Simulation summary

Task: estimate the HSE06 result for a lithium-for-magnesium substitution complexed with a nitrogen-for-oxygen substitution in rocksalt magnesium monoxide (charge -1, spin 1/2, about C4v symmetry, nucleus: O with 5 Mg at 2.04 to 2.08 Å and 1 Li at 2.17 Å, 3.03 Å from the atom with the most spin, mean of 4 alike).
Answer: atomic p spin population ρ_p (PAW sphere) 0.012 electrons

Task: estimate the HSE06 result for an aluminum-for-germanium substitution complexed with a silicon-for-germanium substitution in hexagonal germanium(IV) oxide (charge +1, spin 1, about C1 symmetry, nucleus: O with 1 Al at 1.84 Å and 1 Ge at 1.86 Å, with the most spin).
Answer: atomic p spin population ρ_p (PAW sphere) 0.686 electrons

Task: estimate the HSE06 result for N on O's site next to N on O's site in anatase TiO2 [I41/amd] (charge -1, spin 1/2, about C1 symmetry, nucleus: O with 3 Ti at 1.93 to 1.99 Å, 2.76 Å from the atom with the most spin) (remark: this charge is never the stable one).
Answer: atomic p spin population ρ_p (PAW sphere) 0.025 electrons

Q: What does HSE06 give for a calcium-for-aluminum substitution complexed with a silicon-for-aluminum substitution in corundum (aluminum(III) oxide) (charge -1, spin 1/2, about C1 symmetry, nucleus: O with 3 Al at 1.79 to 1.93 Å, 2.29 Å from the atom with the most spin) (remark: this charge is never the stable one)?
A: The atomic p spin population ρ_p (PAW sphere) is 0.070 electrons.

Q: What does HSE06 give for a nitrogen-on-boron antisite defect complexed with a nitrogen-on-boron antisite defect in h-boron nitride [#194] (at the measured lattice, charge -1, spin 1/2, about C1 symmetry, nucleus: N with 3 N at 1.40 to 1.46 Å, part of the defect, 2.74 Å from the atom with the most spin) (remark: a lower, rearranged state exists)?
A: The atomic p spin population ρ_p (PAW sphere) is -0.002 electrons.

Q: What does HSE06 give for a gallium-for-aluminum substitution complexed with a vacancy on the nitrogen sublattice in w-aluminium nitride (charge 0, spin 1/2, about C1 symmetry, nucleus: N with 3 Al at 1.86 to 1.87 Å and 1 Ga at 1.99 Å, 1.99 Å from the atom with the most spin)?
A: The atomic p spin population ρ_p (PAW sphere) is 0.040 electrons.

Task: estimate the HSE06 result for a hafnium-for-yttrium substitution complexed with hydrogen at an interstitial site in bixbyite yttrium sesquioxide (charge -1, spin 1/2, on the Y site with 6 O at a mean 2.28 Å, about C1 symmetry, nucleus: O with 4 Y at 2.22 to 2.29 Å, 4.46 Å from the atom with the most spin).
Answer: atomic p spin population ρ_p (PAW sphere) 0.013 electrons

Q: What does HSE06 give for a nickel-for-zirconium substitution in m-zirconium(IV) oxide (charge 0, spin 1, about C1 symmetry, nucleus: O with 1 Ni at 2.18 Å and 2 Zr at 2.25 to 2.28 Å, 2.18 Å from the atom with the most spin) (remark: a lower, rearranged state exists)?
A: The atomic p spin population ρ_p (PAW sphere) is 0.754 electrons.

Task: estimate the HSE06 result for a carbon-for-oxygen substitution complexed with a titanium-for-hafnium substitution in hafnium zirconate (HfZrO4) [#7] (polar orthorhombic phase, Hf and Zr in alternate (001) planes, charge -1, spin 1/2, on the O site with 2 Hf and 1 Zr at a mean 2.11 Å, about C1 symmetry, nucleus: O with 2 Hf at 2.04 to 2.15 Å and 1 Zr at 2.15 Å, 2.72 Å from the atom with the most spin) (remark: this charge is never the stable one).
Answer: atomic p spin population ρ_p (PAW sphere) 0.030 electrons

Task: estimate the HSE06 result for a vanadium-for-hafnium substitution in monoclinic hafnium(IV) oxide [#14] (charge +2, spin 1/2, about C1 symmetry, nucleus: O with 3 Hf at 2.05 to 2.14 Å, 2.55 Å from the atom with the most spin) (remark: a lower, rearranged state exists).
Answer: atomic p spin population ρ_p (PAW sphere) 0.099 electrons

Task: estimate the HSE06 result for a germanium-for-silicon substitution complexed with a sulfur-for-oxygen substitution in alpha-quartz silicon(IV) oxide (charge -1, spin 1/2, about C1 symmetry, nucleus: O with 2 Si at 1.61 Å, 3.42 Å from the atom with the most spin) (remark: a lower, rearranged state exists).
Answer: atomic p spin population ρ_p (PAW sphere) 0.003 electrons

Task: estimate the HSE06 result for an indium-for-gallium substitution complexed with a zinc-for-gallium substitution in beta-gallium sesquioxide (charge 0, spin 1/2, on the Ga site with 4 O at a mean 1.84 Å and the Ga site with 6 O at a mean 2.00 Å, about Cs symmetry, nucleus: O with 1 Zn at 2.02 Å and 2 Ga at 2.05 Å, with the most spin).
Answer: atomic p spin population ρ_p (PAW sphere) 0.692 electrons

Q: What does HSE06 give for rhodium at an interstitial site in β-trisilicon tetranitride [#176] (charge 0, spin 1/2, about C1 symmetry, nucleus: N with 3 Si at 1.75 Å, 2.58 Å from the atom with the most spin)?
A: The atomic p spin population ρ_p (PAW sphere) is 0.015 electrons.

Q: What does HSE06 give for a manganese-for-gallium substitution complexed with a zinc-for-gallium substitution in wurtzite gallium mononitride (charge 0, spin 3/2, about Cs symmetry, nucleus: N with 1 Mn at 1.81 Å, 2 Ga at 1.97 Å and 1 Zn at 2.13 Å, 1.81 Å from the atom with the most spin)?
A: The atomic p spin population ρ_p (PAW sphere) is -0.106 electrons.

Task: estimate the HSE06 result for Ge on La's site next to interstitial O in hexagonal La2O3 [P-3m1] (charge 0, spin 1/2, about C1 symmetry, nucleus: O with 1 O at 2.19 Å and 5 La at 2.49 to 2.88 Å, with the most spin) (remark: this charge is never the stable one).
Answer: atomic p spin population ρ_p (PAW sphere) 0.479 electrons

Q: What does HSE06 give for Al on Si's site next to Al on Si's site in ZrSiO4 [I41/amd] (charge -1, spin 1/2, about Cs symmetry, nucleus: O with 1 Al at 1.81 Å and 2 Zr at 2.22 to 2.34 Å, with the most spin) (remark: this charge is never the stable one)?
A: The atomic p spin population ρ_p (PAW sphere) is 0.659 electrons.

Q: What does HSE06 give for a silicon-on-hafnium antisite defect complexed with a silicon-on-hafnium antisite defect in hafnon (hafnium(IV) silicate) (charge -1, spin 1/2, about C1 symmetry, nucleus: O with 2 Si at 1.64 to 2.07 Å and 1 Hf at 2.18 Å, 2.07 Å from the atom with the most spin) (remark: this charge is never the stable one)?
A: The atomic p spin population ρ_p (PAW sphere) is 0.049 electrons.

Q: What does HSE06 give for a technetium-for-gallium substitution in monoclinic indium gallium zinc oxide (InGaZnO4) [#10] (Ga and Zn ordered in rows, charge +1, spin 3/2, about Cs symmetry, nucleus: O with 1 Ga at 1.87 Å, 1 Tc at 1.96 Å and 1 Zn at 2.05 Å, 1.96 Å from the atom with the most spin, mean of 2 alike)?
A: The atomic p spin population ρ_p (PAW sphere) is 0.074 electrons.

Q: What does HSE06 give for N on O's site next to interstitial Li in wurtzite ZnO [P63mc] (charge +1, spin 1/2, about Cs symmetry, nucleus: N with 4 Zn at 1.96 to 2.18 Å, part of the defect and with the most spin)?
A: The atomic p spin population ρ_p (PAW sphere) is 0.480 electrons.